DFT-r2SCAN predicts that trigonal Ta6C2N [#149] has a mean density of states in a window of roughly ±0.2 eV centred on E_F of 0.299 states/eV per atom.
WC gives LiCaAlP2 [Pmmm] (-2.25% biaxial strain in the (001) plane) a mean density of states in a window of roughly ±0.2 eV centred on E_F of 0.489 states/eV per atom.
SCAN predicts that orthorhombic Nb2TiSi6 [#21] has a mean density of states in a window of roughly ±0.2 eV centred on E_F of 0.238 states/eV per atom.
DFT-PBEsol predicts that EuMg2Bi2 [P-3m1] (+0.8% biaxial strain in the (0001) plane) has a mean density of states in a window of roughly ±0.2 eV centred on E_F of 0.912 states/eV per atom, a degree of spin polarisation around E_F of 98.12 %, a largest atomic spin magnetic moment of 6.635 μ_B, an elastic strain energy of 0.802 meV atom⁻¹ and a ⟨σ_∥⟩ (tension positive) of 0.624 GPa.
DFT-PBE gives Zn4SSeTe2 [P4/mmm] a mean density of states in a window of roughly ±0.2 eV centred on E_F of 0.325 states/eV per atom.
DFT-r2SCAN predicts that orthorhombic LuGe2 [#65] (+1% biaxial strain in the (100) plane) has a mean density of states in a window of roughly ±0.2 eV centred on E_F of 0.364 states/eV per atom, an elastic strain energy of 1.923 meV atom⁻¹ and a ⟨σ_∥⟩ (tension positive) of 1.458 GPa.
WC gives tetragonal Rh2LaB2C [#139] a mean density of states in a window of roughly ±0.2 eV centred on E_F of 0.379 states/eV per atom.
DFT-PBEsol gives monoclinic IrTiSi2 [#11] (+1% biaxial strain in the (001) plane) a mean density of states in a window of roughly ±0.2 eV centred on E_F of 0.522 states/eV per atom, an elastic strain energy of 2.090 meV atom⁻¹ and a ⟨σ_∥⟩ (tension positive) of 2.580 GPa.
optB88-vdW gives monoclinic Si4C3Ge [#8] (+2% uniaxial strain along [001]) a mean density of states in a window of roughly ±0.2 eV centred on E_F of 0.115 states/eV per atom.
DFT-PBEsol gives GeBiInTe4 [I-4m2] (at 6 GPa) (remark: doubtful) a mean density of states in a window of roughly ±0.2 eV centred on E_F of 0.274 states/eV per atom.
DFT-PBEsol predicts that orthorhombic CdGeH3F3 [#47] (on the lattice of CdSnH3F3) has a mean density of states in a window of roughly ±0.2 eV centred on E_F of 0.120 states/eV per atom.
DFT (LDA) gives tetragonal Pb5CoY [#123] a mean density of states in a window of roughly ±0.2 eV centred on E_F of 0.689 states/eV per atom, a degree of spin polarisation around E_F of -18.37 % and a largest atomic spin magnetic moment of 0.521 μ_B.
LDA (VWN) predicts that Ni [Fm-3m] has a mean density of states in a window of roughly ±0.2 eV centred on E_F of 1.673 states/eV per atom, an avg. Fermi velocity v_F of 2.852 10⁵ m/s, a degree of spin polarisation around E_F of -79.54 % and a largest atomic spin magnetic moment of 0.660 μ_B. Experiment gives it an ordered moment of 0.6 μB (fcc, for Ni, 0 K, neutron diffraction).
DFT-PBE predicts that trigonal Al2Ni [#164] has a mean density of states in a window of roughly ±0.2 eV centred on E_F of 0.385 states/eV per atom and an avg. Fermi velocity v_F of 6.311 10⁵ m/s.
DFT (LDA) gives PdTeSe [P3m1] a mean density of states in a window of roughly ±0.2 eV centred on E_F of 0.458 states/eV per atom and an avg. Fermi velocity v_F of 5.807 10⁵ m/s.
DFT-PBEsol gives Ti3Nb2Ru5 [P2/m] (+1.6% uniaxial strain along [100], other dimensions held) a mean density of states in a window of roughly ±0.2 eV centred on E_F of 0.698 states/eV per atom, an elastic strain energy of 3.741 meV atom⁻¹ and a stress along the uniaxial loading direction (positive for tension) of 5.716 GPa.
DFT-PBE gives BiVN2F2 [Cmmm] (+4.5% shear strain between [001] and [100]) a mean density of states in a window of roughly ±0.2 eV centred on E_F of 0.330 states/eV per atom, a degree of spin polarisation around E_F of 13.50 %, a largest atomic spin magnetic moment of 1.106 μ_B, an elastic strain energy of 5.988 meV atom⁻¹ and a shear component of the stress tensor of 3.005 GPa.
DFT-PBE predicts that ZrTa2IrSi4 [Pm] has a mean density of states in a window of roughly ±0.2 eV centred on E_F of 0.486 states/eV per atom.
DFT-PBE gives monoclinic Sn2Ge3Si3 [#8] (+1% uniaxial strain along [100], other dimensions held) a mean density of states in a window of roughly ±0.2 eV centred on E_F of 0.041 states/eV per atom, an elastic strain energy of 0.921 meV atom⁻¹ and a stress along the uniaxial loading direction (positive for tension) of 1.255 GPa.
SCAN gives TiTaCo6 [P4/mmm] (+3.6% uniaxial strain along [100]) a mean density of states in a window of roughly ±0.2 eV centred on E_F of 0.718 states/eV per atom.
LAK predicts that Fe3PdN [Pm-3m] (+2.4% biaxial strain in the (001) plane) has a mean density of states in a window of roughly ±0.2 eV centred on E_F of 0.525 states/eV per atom, a degree of spin polarisation around E_F of -88.11 % and a largest atomic spin magnetic moment of 3.102 μ_B.
DFT (LDA) predicts that hexagonal AlSc2P3 [#187] (on the lattice of Sc2AlAs3) has a mean density of states in a window of roughly ±0.2 eV centred on E_F of 0.192 states/eV per atom.
r2SCAN+D3(BJ) gives monoclinic V2Nb2CN3 [#8] (-3% uniaxial strain along [001]) a mean density of states in a window of roughly ±0.2 eV centred on E_F of 0.429 states/eV per atom.
DFT-r2SCAN gives rock-salt LaSb (+1% biaxial strain in the (001) plane) (remark: doubtful) a mean density of states in a window of roughly ±0.2 eV centred on E_F of 0.065 states/eV per atom.